Within r²SCAN+rVV10, RuO4 adsorbed on a full inhibitor layer of methanesulfonic acid (bound by MeSO3H → CH3SO3* + ½ H2; 5.4 per nm²) on bare Cu(111) (1.48 nm² cell) (remark: the adsorbed precursor has a lower state, perhaps behind a barrier; the adsorbed precursor is ionized, so this holds only at about one per cell; the inhibitors move aside, over an unknown barrier; the reference layer relaxed to a lower form) is found to have a shortest distance from the molecule's O to an inhibitor's H of 2.33 Å, a height of the precursor's Ru above the undisturbed layer's top heavy atom of 2.6 Å and a net Bader charge of the adsorbed molecule of -0.43 e.

Within PBE0-D3(BJ)/SMD//B3LYP-D4 with no outer waters, the binding of C₃H₃N₂⁻ to [Cu(C₃H₄N₂)(OH)] in water to give [Cu(C₃H₃N₂)₂]⁻ and H₂O (ligand, in any protonation state: imidazole) (remark: the same calculation in ωB97M-V/SMD missed its lab check; the method's mean absolute error on like measurements is 8.8 log units) is found to have a log10 of the binding constant at 25 °C of 7.9.

Within RPBE, a 4-atom Ag cluster on bare cubic TaN(100), distorted (lowest form found, unreacted with the surface) (remark: the same calculation in r2SCAN+rVV10 missed its lab check; a soft, vacancy-free slab, unlike the real crystal) is found to have a binding energy per atom against isolated adatoms (positive if bound) of 0.20 eV, an energy to detach one atom as an isolated adatom of 0.32 eV, an energy per atom relative to the bulk metal of 0.50 eV, a binding energy per atom against free atoms (positive if bound) of 1.51 eV and an energy to split into adsorbed clusters of 2 and 2 atoms of 0.39 eV.

The point defect Wᵢ in trigonal Al3 Ni2 [No. 164] was studied in PBEsol (remark: not checked against measurements), where its formation energy relative to that of W's most stable site (extreme Ni-rich limit, where a native defect costs no energy) equals 0.00 eV, its formation energy relative to that of W's most stable site (extreme Al-rich limit, where a native defect costs no energy) equals 0.00 eV and its formation energy relative to that of W's most stable site (chemical potentials midway between their two extremes) equals 0.00 eV.

Within LDA, polar orthorhombic (Pca21) HfO₂ with Al on 6.25% of the cation sites and compensating vacancies on 1.56% of the O sites (zero stress, single Hf₃₀Al₂O₆₃ SQS, single domain, axis 1 ∥ long axis, axis 3 ∥ P (fluorite reference)) (remark: not checked against measurements) is found to have a piezoelectric constant d33 of -2.0 pm/V, a piezoelectric constant d31 of -2.1 pm/V, a piezoelectric constant d32 of -2.3 pm/V, a piezoelectric constant d15 of -3.3 pm/V, a piezoelectric constant d24 of 12.5 pm/V and a piezoelectric constant d33,f of a clamped film (along c) of -3.41 pm/V.

An O atom (bonded to 1 In, 1 Ga and 2 Zn; 2.89 Å from the defect) at an O vacancy (charge +2; the missing O was bonded to 1 In, 1 Ga and 1 Zn; nearest metals In at 2.3 Å, Zn at 2.5 Å, Ga at 2.7 Å, In at 3.4 Å and In at 3.5 Å) in amorphous indium gallium zinc oxide with an atomic ratio of In:Ga:Zn = 1:1:4 was studied in LAK on r²SCAN geometries (remark: such values missed their lab check; a learned potential made the glass; the sign means little, as η is near 1), where its quadrupole coupling C_Q of ¹⁷O equals 2.79 MHz.

Within PBEsol, the (10-12)[1-210] symmetric tilt grain boundary in hcp Ru (pulled along its normal at 0 K with the lateral lattice held, 32-site bicrystal 2.7 Å across at its narrowest with boundaries 13 Å apart, 450 eV cutoff, strain counted from the clean bicrystal's length, tension positive) is found to have a normal stress (at 0% strain) of 0.1 GPa, a normal stress (at 3% strain) of 14.7 GPa, a normal stress (at 6% strain) of 25.7 GPa, a normal stress (at 9% strain) of 33.7 GPa, a normal stress (at 12% strain) of 38.9 GPa and a normal stress (at 15% strain) of 40.5 GPa.

Within ωB97X-D3(BJ), gaseous ZrCl2(OtBu)⁻ (singlet, anion of: (tert-butoxo)dichlorozirconium) is found to have a Zr-Cl distance (center to ligand) of 2.415 Å, a Zr-O distance of 1.923 Å, a Cl-Zr-Cl angle of 127 degrees and a Cl-Zr-O angle of 117 degrees.